Within PET-OMAD-S+D3(BJ) (machine-learned potential), Ga8S3Se4Te (P3m1) (-1.6% (0001) biaxial strain) is found to have a V/N of 21.9 Å^3/atom.
Within DFT (PBEsol), HfPSbZr (P-6m2) is found to have a C33 of 210.8 GPa, a C44 of 123.8 GPa, a Voigt-Reuss-Hill Poisson ratio ν_VRH of 0.258, a polycrystalline longitudinal elastic wave velocity vl of 5.122 km/s, a shear sound speed (polycrystalline) of 2.925 km/s and a Debye temperature derived from elastic moduli of 354.7 K.
Within DSH, C10H6S2 (P-1) is found to have a calculated band gap Eg of 4.52 eV.
NiPt5 (P4/mmm) was studied in DFT (PBEsol), where its formation energy equals -0.03 eV/atom.